oxygen vacancy near the SiO$_2$/GaN(1-100) interface, site in the amorphous SiO$_2$ film, 2.2 Å off interface 2, CN = 2 (Si) | HSE06 (remark: one site in one model; a metastable level; this method missed its lab check; includes rebonding) | position of the vertical +1 → 0 level above the top of the valence band of GaN 2.64 eV | relaxation energy after the vertical transition from charge +1 to 0 1.71 eV | position of the vertical 0 → +1 level above the top of the valence band of GaN -0.11 eV | relaxation energy after the vertical transition from charge 0 to +1 1.05 eV | ΔQ (+1/0) 2.7 amu^½ Å
interstitial H near the pseudomorphic Al$_{0.25}$Ga$_{0.75}$N/GaN(0001) interface, 5.0 Å into the Al0.25Ga0.75N from interface 1, the Ga face, (0001), of GaN against Al0.25Ga0.75N, bonded to 1 Ga + 1 N at charge +1, bonded to 1 Al + 2 Ga at charge -1 | HSE06 (remark: one site in one model; one charge is only metastable; this method missed its lab check; includes rebonding) | position of the vertical 0 → +1 level above the top of the valence band of GaN 0.08 eV | relaxation energy after the vertical transition from charge 0 to +1 3.60 eV | ΔQ (+1/0) 6.9 amu^½ Å